First-principles data

1. Mg2SO in Cmmm: MACE-MPA-0 (machine-learned potential) formation energy -2.0 eV/atom
2. ZnSnAs2 in R3m: AM05 (remark: doubtful: it includes the strain energy of another functional's geometry) formation energy -0.1 eV/atom [measured: ZnSnAs2 (I-42d): formation enthalpy -58.6 kJ/mol, or -0.152 eV/atom]